Computed values

When an O atom (bonded to 1 In, 1 Ga and 2 Zn; 2.73 Å from the defect) at an O vacancy holding two H (charge +2; as one H on metal and a hydroxyl; the missing O was bonded to 2 In, 1 Ga and 1 Zn; nearest metals Ga at 2.0 Å, In at 2.2 Å, Zn at 2.5 Å, In at 2.5 Å and Zn at 3.2 Å) in non-crystalline InGaZnO4 is calculated with LAK on r²SCAN geometries (remark: such values missed their lab check; a learned potential made the glass), the nuclear quadrupole coupling constant C_Q of ¹⁷O is 3.11 MHz.